Calculated properties

## triclinic Ag1 Br5 I1 Sr1 in P1, no. 1
PET-OMAD-S (machine-learned potential) results
VRH shear modulus G: 4.71 GPa
E$_{VRH}$: 12.31 GPa
Γ-point frequency of the computational cell's topmost phonon branch: 206.9 1/cm
E$_{mix}$ (ref. SrAgBr$_6$ and SrAgI$_6$, both P$\bar{1}$): 20.52 meV/atom
Poisson's ratio (Hill): 0.306
longitudinal sound speed in the polycrystalline material: 2.026 km/s

## hexagonal C1 Ga1 Hf2 in P6$_3$/mmc, no. 194
r²SCAN results
average volume per atom: 16.2 Å³/atom